DFT results

Q: What does r²SCAN give for monoclinic PdCd<sub>2</sub>Cu<sub>2</sub>Au<sub>2</sub> [Pm, monoclinic] (m/n superlattice, m = 2, n = 2)?
A: The formation energy is -0.1 eV atom⁻¹.

Task: estimate the r²SCAN result for LaDyCo4B2C2 [Amm2] (1 + 1 superlattice) (remark: not the ground state).
Answer: formation energy -0.3 eV atom⁻¹

Task: estimate the MACE-MPA-0 (machine-learned potential) result for tetragonal BaAg<sub>2</sub>SbAs [I4mm, tetragonal] (m/n superlattice, m = 3, n = 3).
Answer: formation energy -0.5 eV atom⁻¹

Q: What does TPSS give for tetragonal Hf<sub>2</sub>AuIn [I4/mmm, tetragonal] (remark: doubtful: it includes the strain energy of another functional's geometry)?
A: The formation energy is -0.3 eV atom⁻¹.

Task: estimate the BEEF-vdW result for hexagonal Ti<sub>2</sub>GaO [P6<sub>3</sub>/mmc, hexagonal].
Answer: formation energy -1.5 eV atom⁻¹

Q: What does PET-OMat-S+D3(BJ) (machine-learned potential) give for HgCdSe2 [I-42d]?
A: The formation energy is -0.3 eV atom⁻¹.

Q: What does PET-MAD-S 1.6 (machine-learned potential) give for YTaIr2Sb2 [Pmn21]?
A: The formation energy is -0.8 eV atom⁻¹.

Task: estimate the DFT-LDA result for orthorhombic Zr<sub>2</sub>SnPt [Amm2, orthorhombic] (m/n superlattice, m = 1, n = 1) (remark: doubtful: it includes the strain energy of another functional's geometry).
Answer: formation energy -0.7 eV atom⁻¹